Crystal  System  Method  Remark  Result
dried amorphous SiO2, with strained, exposed Si and 1.4 free OH per nm²  HfCl4 adsorbed on a full inhibitor layer of (dimethylamino)trimethylsilane (bound by SiMe3(NMe2) → SiC3H9* + C2H6N*; 0.7 per nm²), 1.45 nm² cell  transition-state theory on HSE06-D3(BJ)//r2SCAN+rVV10  not checked against measurements; one patch of a glass that a learned potential made; the slab has a lower form; with estimated vibrations  Arrhenius parameter Ea of molecular desorption at 250 °C 1.01 eV; log10(k_des/s⁻¹) for molecular desorption at 150 °C 6.1; log10(k_des/s⁻¹) for molecular desorption at 250 °C 8.4; log10(k_des/s⁻¹) for molecular desorption at 350 °C 10.0
bare tungsten(110)  reaction Mo(CO)6 → Mo(CO)6* (between the inhibitors) at a full inhibitor layer of (dimethylamino)dimethyl(octyl)silane (bound by SiMe2(nOct)(NMe2) → SiC11H26N* + CH3*; 1.3 per nm²), A = 1.48 nm², P = 10 Pa  transition-state theory on optB88-vdW//r2SCAN+rVV10  not checked against measurements; from a constrained structure, not a true saddle; the inhibitors move aside, over an unknown barrier; the top may be a constrained point on the way into the layer; with estimated vibrations  log10 of the site-normalized net reaction rate in s⁻¹ at 150 °C, with competing channels neglected -0.2; log10 of the site-normalized net reaction rate in s⁻¹ at 250 °C, with competing channels neglected -0.3; log10 of the site-normalized net reaction rate in s⁻¹ at 350 °C, with competing channels neglected -0.3
bare a-HfO2  tricarbonyl(trimethylenemethane)ruthenium adsorbed on a full inhibitor layer of (dimethylamino)trimethylsilane (bound by SiMe3(NMe2) → SiC3H9* + C2H6N*; 0.8 per nm²), simulation cell cross-section 1.19 nm²  HSE06-D3(BJ)//r2SCAN+rVV10  not checked against measurements; one patch of a glass that a learned potential made  molecular ΔE_ads (negative for binding) -1.12 eV
bare TiN(100)  H2 adsorbed on a full inhibitor layer of 1-hexyne (bound by BuCCH → C6H9* + ½ H2; 5.6 per nm²), 1.78 nm² cell, gas at 10 Pa  transition-state theory on optB88-vdW//r2SCAN+rVV10  r2SCAN+rVV10 missed its lab check on layers' densities and losses; may be too slow, as its settled product isn't used  log10 of the equilibrium fractional coverage by the intact molecule at 250 °C, ignoring reactions -7.7
bare ruthenium(0001)  reaction Al(iBu)3 → Al(iBu)2* + iBu* (Al(iBu)3 = triisobutylaluminium) at a full inhibitor layer of butanethiol (bound by BuSH → C4H9S* + ½ H2; 5.7 per nm²), less one molecule per cell,, A = 1.57 nm², P = 10 Pa  transition-state theory on r2SCAN+rVV10  not checked against measurements; from a constrained structure, not a true saddle; the final products' energy is unknown; with estimated vibrations  log10 of the site-normalized net reaction rate in s⁻¹ at 150 °C, with competing channels neglected -39.4; log10 of the site-normalized net reaction rate in s⁻¹ at 250 °C, with competing channels neglected -32.4; log10 of the site-normalized net reaction rate in s⁻¹ at 350 °C, with competing channels neglected -27.5